First-principles data

r2SCAN molecular dynamics gives the Si knock-on in SiGe (#216) ([1 1 0.17] knock-on in a 144-atom cell at 0 K, 4-fold coordinated by Ge, launched 28° from the vector to a bonded neighbour, initial line of flight passing 0.5 Å from the Si atom 3.9 Å ahead) a peak displacement of the struck atom (6.91 eV recoil) of 1.71 Å, a peak displacement of the struck atom (8.29 eV recoil) of 2.22 Å, a peak displacement of the struck atom (9.95 eV recoil) of 2.48 Å, a peak displacement of the struck atom (11.9 eV recoil) of 2.70 Å, a peak displacement of the struck atom (14.3 eV recoil) of 2.97 Å and a peak displacement of the struck atom (17.2 eV recoil) of 3.43 Å.
r²SCAN gives an extra Cu atom in amorphous SnO2 (Fermi level at mid-gap) (remark: not checked against measurements; a learned potential made the glass) an equilibrium charge state of 2 e.